First-principles data

With r2SCAN+rVV10, we obtain for an α-In2Se3-type monolayer of Al2Se2Te (Se-Al-Te-Al-Se from the bottom) (uniform polarization reversal at fixed lattice) (remark: not checked against measurements; the gap closes away from the polar form, so it's sensitive to the k-mesh) a switching barrier of 66.55 meV per 5-atom cell.

Calculations on an α-In2Se3-type Ga2O3 monolayer (uniform polarization reversal at fixed lattice) with r2SCAN+rVV10 (remark: not checked against measurements) yield a switching barrier of 83.65 meV per 5-atom cell.